NiAsS (P213), neutral S-on-As antisite, 24-atom cell / DFT-LDA / DOS near EF (about ±0.4 eV): 0.534 states/eV per atom
pyrite-type PtN2, Ge atom occupying a N lattice site, substituted fraction x = 1/16 / DD-r2SCANH / calculated energy gap between occupied and unoccupied states: 0.000 eV
Ag2CdSiSe2Te2 (Fmm2), Bi atom occupying a Te lattice site, substituted fraction x = 1/8 / GGA-PBEsol / DOS near EF (about ±0.4 eV): 0.107 states/eV per atom
IrCo2Al (P4/mmm), (110) surface, 7.4 Å film / r²SCAN / surface energy γ: 1.93 J m-2
Zr3AlC2 MAX phase (P63/mmc), Mn substituting for Zr (6-fold site), 1 in 18 / HSE / substitution energy: 6.12 eV
CsAsH (C2/m), Si atom occupying an As lattice site, substituted fraction x = 1/12 / r2SCAN+D3(BJ)-ATM / M_tot per cell: 1 Bohr magnetons / maximum atom-resolved spin moment: 0.061 Bohr magnetons
PtPd (P-6m2), (11-20)-oriented surface, 12.2 Å thick film / r2SCAN+SOC (remark: doubtful) / DOS near EF (about ±0.2 eV): 1.722 states/eV per atom
TaMoN2 (P-3m1), (10-10)-oriented surface, 12.4 Å thick film / HSE (remark: doubtful: it includes the strain energy of another functional's geometry) / surface energy γ: 2.23 J m-2